DFT results

DD-RSH-CAM run on InAl7N8 in Cm, vanadium atom occupying an In lattice site, chemically ordered alloy finished: minimum V–N interatomic distance in charge state +2 = 1.80 Å, displacement of V from the lattice site in charge state +2 = 0.02 Å, minimum V–N interatomic distance in charge state +1 = 1.86 Å, displacement of V from the lattice site in charge state +1 = 0.04 Å, minimum V–N interatomic distance in charge state 0 = 1.95 Å, displacement of V from the lattice site in charge state 0 = 0.04 Å